DFT results

| compound | symmetry | system | functional | remark | result |
|---|---|---|---|---|---|
| Pb5SiC2 | R3m, #160 | - | DFT-PBEsol | - | volume per atom 25 Å³ per atom |
| LaCu2Al3 | P6/mmm | - | DFT (LDA) | - | density of states within about 0.2 eV of the Fermi energy 0.303 states/eV per atom |
| BaNi3 | R-3m, #166 | - | DFT-PBEsol | - | density of states within about 0.2 eV of the Fermi energy 0.925 states/eV per atom; average band velocity magnitude at E_F 2.738 10⁵ m/s; VRH shear modulus G 34.37 GPa; polycrystalline Young's modulus (Hill) 90.34 GPa; C11 208.8 GPa; C12 64.76 GPa |
| ScAu4Al | F-43m, #216 | - | DFT-HSE06 | - | volume per atom 19 Å³ per atom |
| Ga3Al3Te2SeS3 | P31m, #157 | - | MACE-MPA-0+D3(BJ) (machine-learned potential) | - | VRH shear modulus G 11.39 GPa; polycrystalline Young's modulus (Hill) 28.63 GPa; Γ-point frequency of the computational cell's topmost phonon branch 383.8 cm^-1; E_mix (ref. GaAlTeS and GaAlSeS, both P3m1) 0.659 meV per atom; Voigt-Reuss-Hill Poisson ratio ν_VRH 0.257 |
| PbAu2ZnGa | P3m1 | - | DFT-PBEsol | - | lowest optical phonon frequency at Γ (imaginary shown as negative) 40.51 cm^-1 |
| L11 PtCu | R-3m | +3% biaxial strain in the (11-20) plane | DFT-PBEsol | - | lowest optical phonon frequency at Γ (imaginary shown as negative) 96.23 cm^-1 |
| NaAu2AlF6 | R-3, #148 | with the lattice vectors of NaAg2AlF6 | DFT-r2SCAN | - | static relative permittivity 9 |
| Ni6BSi2 | P-62m, #189 | - | DFT-HSE06 | - | density of states within about 0.2 eV of the Fermi energy 0.302 states/eV per atom |
| LaAuZn2Ga | I-4m2 | - | DFT-HSE06 | - | volume per atom 21 Å³ per atom |
| TaWMo2 | C2/m, #12 | - | DFT-PBEsol | - | bulk resistivity at room temperature 4 μΩ-cm |
| magnesium silicon diphosphide | Pna21, #33 | - | DFT-PBEsol | without LO-TO splitting | ω_max(Γ) 493 cm^-1 |
| Ti3V3Mo2WCo3 | Imm2, #44 | - | DFT-HSE06 | - | density of states within about 0.4 eV of the Fermi energy 0.403 states/eV per atom; E_mix (ref. TiVMoCo and TiVWCo, both F-43m) -0.732 meV per atom |
| Ta2CO | P4/mmm, #123 | with the lattice vectors of Zr2CO | DFT-HSE06 | - | density of states within about 0.2 eV of the Fermi energy 0.436 states/eV per atom; average band velocity magnitude at E_F 6.785 10⁵ m/s |
| Zr2S | P63/mmc, #194 | - | DFT-r2SCAN | - | a-axis length 3.447 Å; c 11.92 Å; calculated density 5.808 g/cm3; nearest-neighbor distance averaged over all atoms 2.653 Å; shortest center-to-vertex distance in the Zr coordination polyhedron 2.653 Å; longest Zr bond length in the first coordination shell 2.653 Å |
| ordered Mg0.5Zn1.5Pt | Cmmm, #65 | - | SevenNet-l3i5 (machine-learned potential) | - | volume per atom 17 Å³ per atom |